Calculated properties

We ran HISS on Sc2Te (space group I4/mmm, No. 139) (+3% biaxial strain in the (001) plane, other dimensions held) and found that its calculated E_gap is 0.00 eV.
When SrPdAg4 (space group P-6m2) is calculated with MS-PBEl, the calculated E_gap is 0.00 eV.